binary-encounter-Bethe (BEB) theory on Hartree-Fock orbitals with an ωB97M-V threshold run on gaseous AlCl2(NH3), name: amminedichloroaluminium (remark: not checked against measurements) finished: total electron-impact ionization cross section at 50 eV = 12.2 Å², total electron-impact ionization cross section at 70 eV = 12.5 Å², total electron-impact ionization cross section at 100 eV = 11.8 Å², total electron-impact ionization cross section at 200 eV = 9.02 Å², total electron-impact ionization cross section at 500 eV = 5.13 Å², total electron-impact ionization cross section at 1000 eV = 3.07 Å²
binary-encounter-Bethe (BEB) theory on Hartree-Fock orbitals with an ωB97M-V threshold run on gaseous Rh(thd), name: (2,2,6,6-tetramethyl-3,5-heptanedionato)rhodium (remark: not checked against measurements; Hartree-Fock's electronic state may differ from DFT's; a ground state's spin is unsure; spin-contaminated) finished: total electron-impact ionization cross section at 50 eV = 33.1 Å², total electron-impact ionization cross section at 70 eV = 35.6 Å², total electron-impact ionization cross section at 100 eV = 35.1 Å², total electron-impact ionization cross section at 200 eV = 28.5 Å², total electron-impact ionization cross section at 500 eV = 17.0 Å², total electron-impact ionization cross section at 1000 eV = 10.4 Å²
binary-encounter-Bethe (BEB) theory on Hartree-Fock orbitals with an ωB97M-V threshold run on gaseous Ni(CO)2(OH2), name: aquadicarbonylnickel (remark: not checked against measurements; its ionization threshold is unsure; Hartree-Fock's electronic state may differ from DFT's) finished: total electron-impact ionization cross section at 50 eV = 9.12 Å², total electron-impact ionization cross section at 70 eV = 10.5 Å², total electron-impact ionization cross section at 100 eV = 11.0 Å², total electron-impact ionization cross section at 200 eV = 10.1 Å², total electron-impact ionization cross section at 500 eV = 6.76 Å², total electron-impact ionization cross section at 1000 eV = 4.35 Å²
binary-encounter-Bethe (BEB) theory on Hartree-Fock orbitals with an ωB97M-V threshold run on gaseous Mo(NH2), name: amidomolybdenum (remark: not checked against measurements; Hartree-Fock's electronic state may differ from DFT's; a structure keeps a stray imaginary mode) finished: total electron-impact ionization cross section at 50 eV = 8.70 Å², total electron-impact ionization cross section at 70 eV = 8.87 Å², total electron-impact ionization cross section at 100 eV = 8.46 Å², total electron-impact ionization cross section at 200 eV = 6.63 Å², total electron-impact ionization cross section at 500 eV = 3.88 Å², total electron-impact ionization cross section at 1000 eV = 2.35 Å²
binary-encounter-Bethe (BEB) theory on Hartree-Fock orbitals with an ωB97M-V threshold run on gaseous ZnEt2(py), name: diethyl(pyridine)zinc (remark: not checked against measurements) finished: total electron-impact ionization cross section at 50 eV = 24.5 Å², total electron-impact ionization cross section at 70 eV = 26.1 Å², total electron-impact ionization cross section at 100 eV = 25.6 Å², total electron-impact ionization cross section at 200 eV = 20.7 Å², total electron-impact ionization cross section at 500 eV = 12.5 Å², total electron-impact ionization cross section at 1000 eV = 7.72 Å²
binary-encounter-Bethe (BEB) theory on Hartree-Fock orbitals with an ωB97M-V threshold run on gaseous WO(NMe2)2, name: bis(dimethylamido)oxotungsten (remark: not checked against measurements; Hartree-Fock's electronic state may differ from DFT's) finished: total electron-impact ionization cross section at 50 eV = 20.1 Å², total electron-impact ionization cross section at 70 eV = 21.4 Å², total electron-impact ionization cross section at 100 eV = 21.1 Å², total electron-impact ionization cross section at 200 eV = 16.9 Å², total electron-impact ionization cross section at 500 eV = 10.1 Å², total electron-impact ionization cross section at 1000 eV = 6.13 Å²
binary-encounter-Bethe (BEB) theory on Hartree-Fock orbitals with an ωB97M-V threshold run on gaseous Zr(MeCp)2Me(OMe), name: methoxo(methyl)bis(methylcyclopentadienyl)zirconium (remark: not checked against measurements; Hartree-Fock's electronic state may differ from DFT's) finished: total electron-impact ionization cross section at 50 eV = 35.7 Å², total electron-impact ionization cross section at 70 eV = 38.0 Å², total electron-impact ionization cross section at 100 eV = 37.1 Å², total electron-impact ionization cross section at 200 eV = 29.5 Å², total electron-impact ionization cross section at 500 eV = 17.4 Å², total electron-impact ionization cross section at 1000 eV = 10.5 Å²
binary-encounter-Bethe (BEB) theory on Hartree-Fock orbitals with an ωB97M-V threshold run on gaseous Mg(NEt2)(OH), name: (diethylamido)(hydroxo)magnesium (remark: not checked against measurements) finished: total electron-impact ionization cross section at 50 eV = 16.5 Å², total electron-impact ionization cross section at 70 eV = 17.5 Å², total electron-impact ionization cross section at 100 eV = 17.1 Å², total electron-impact ionization cross section at 200 eV = 13.6 Å², total electron-impact ionization cross section at 500 eV = 7.98 Å², total electron-impact ionization cross section at 1000 eV = 4.84 Å²
binary-encounter-Bethe (BEB) theory on Hartree-Fock orbitals with an ωB97M-V threshold run on gaseous InMe(SH), name: methyl(sulfanyl)indium (remark: not checked against measurements) finished: total electron-impact ionization cross section at 50 eV = 11.2 Å², total electron-impact ionization cross section at 70 eV = 11.4 Å², total electron-impact ionization cross section at 100 eV = 10.9 Å², total electron-impact ionization cross section at 200 eV = 8.50 Å², total electron-impact ionization cross section at 500 eV = 5.01 Å², total electron-impact ionization cross section at 1000 eV = 3.06 Å²
binary-encounter-Bethe (BEB) theory on Hartree-Fock orbitals with an ωB97M-V threshold run on gaseous LaCp, name: (cyclopentadienyl)lanthanum (remark: not checked against measurements; its ionization threshold is unsure; Hartree-Fock's electronic state may differ from DFT's; a ground state's spin is unsure; spin-contaminated) finished: total electron-impact ionization cross section at 50 eV = 19.5 Å², total electron-impact ionization cross section at 70 eV = 19.3 Å², total electron-impact ionization cross section at 100 eV = 17.9 Å², total electron-impact ionization cross section at 200 eV = 13.4 Å², total electron-impact ionization cross section at 500 eV = 7.58 Å², total electron-impact ionization cross section at 1000 eV = 4.53 Å²
binary-encounter-Bethe (BEB) theory on Hartree-Fock orbitals with an ωB97M-V threshold run on gaseous Si(OMe)2(OtBu), name: (tert-butoxo)dimethoxosilicon (remark: not checked against measurements) finished: total electron-impact ionization cross section at 50 eV = 20.6 Å², total electron-impact ionization cross section at 70 eV = 22.5 Å², total electron-impact ionization cross section at 100 eV = 22.4 Å², total electron-impact ionization cross section at 200 eV = 18.3 Å², total electron-impact ionization cross section at 500 eV = 10.9 Å², total electron-impact ionization cross section at 1000 eV = 6.67 Å²
binary-encounter-Bethe (BEB) theory on Hartree-Fock orbitals with an ωB97M-V threshold run on gaseous Zn(iBu), name: isobutylzinc (remark: not checked against measurements) finished: total electron-impact ionization cross section at 50 eV = 13.4 Å², total electron-impact ionization cross section at 70 eV = 14.0 Å², total electron-impact ionization cross section at 100 eV = 13.6 Å², total electron-impact ionization cross section at 200 eV = 11.0 Å², total electron-impact ionization cross section at 500 eV = 6.67 Å², total electron-impact ionization cross section at 1000 eV = 4.15 Å²